DFT results

PBEsol+D3(BJ) predicts that InI3O9 in P63 (remark: doubtful: it includes the strain energy of another functional's geometry) has an enthalpy of formation of -0.61 eV per atom.